DFT results

Q: What does DFT-HSE06 give for the P_Al (q = 0) defect (site 1 of 2) in ordered Ga₀.₅Al₀.₅P (Pmm2) (48-atom cell, from the pure elements)?
A: The formation energy is 3.62 eV.

Task: estimate the DFT-r2SCAN result for the V_Y (q = 0) defect in La₃Y₃ScSe₈ (R3̄m) (30-atom cell, from the pure elements) (remark: doubtful).
Answer: formation energy 1.88 eV